Simulation summary

PtO(NO3)2 (P21/c) was studied in HSE06+D3, where its net spin moment equals 0.0 μ_B/atom.
Within r2SCAN, ScNi4Si3 (scandium nickel silicide) (Amm2) is found to have a net spin moment of 0.0 μ_B/atom.